First-principles data

## monoclinic ordered AgGaTe$_{0.5}$Se$_{1.5}$ (C2)
GW (G₀W₀@r2SCAN) results
calculated band gap: 1.59 eV

## monoclinic F$_5$FeMg (P2$_1$/c)
r2SCAN + SOC results
magnetic anisotropy constant: 0.0031 MJ/m³
magnetic anisotropy energy: 0.0016 meV per magnetic atom

## body-centered cubic Rb
vdW-DF3-opt2 results
remark: from a calculation that gave no moduli
elastic constant C11: 3.5 GPa
elastic constant C12: 3.0 GPa
elastic constant C13: 3.0 GPa
elastic constant C33: 3.5 GPa
elastic constant C44: 2.2 GPa
elastic constant C66: 2.2 GPa
experimental value: C11 = 2.96 GPa (bcc), C12 = 2.44 GPa (single crystal, 298 K), C44 = 1.7 GPa (bcc, 298 K)

## monoclinic O$_6$SbScSr$_2$ (P2$_1$/c), W incorporated on the Sb sublattice (W$_{\mathrm{Sb}}$), at the chemical potential limit most favorable to the defect
r2SCAN with HSE06 band edges results
remark: further charges may be stable
formation energy with Fermi level at valence band top (charge +1): -3.67 eV
formation energy with Fermi level at valence band top (charge 0): 0.46 eV
formation energy with Fermi level at valence band top (charge -1): 5.04 eV